Computed values

Cu2GaAlS4 (space group I-4), (101) surface | DFT (r2SCAN) | specific surface energy: 0.57 J/m^2
MnNi4(100) surface (space group Cmmm) | DFT (r2SCAN) | specific surface energy: 2.55 J/m^2
Tl4SeI2(041) surface (space group Pbam) | r²SCAN+rVV10 | specific surface energy: 0.26 J/m^2
CuZn2InSe4 (space group I-42m), (101) surface | DFT (r2SCAN) | specific surface energy: 0.49 J/m^2
Co4InGe3(2-1-13) surface (space group R3) | DFT (r2SCAN) | specific surface energy: 1.20 J/m^2
Y3Ir4Ge13(110) surface (space group Pm-3n) | DFT (r2SCAN) | specific surface energy: 1.05 J/m^2
SmPt2Si2(102) surface (space group P4/nmm) | DFT (r2SCAN) | specific surface energy: 1.52 J/m^2
SrZn2N2(10-10) surface (space group P-3m1) | DFT (r2SCAN) | specific surface energy: 0.95 J/m^2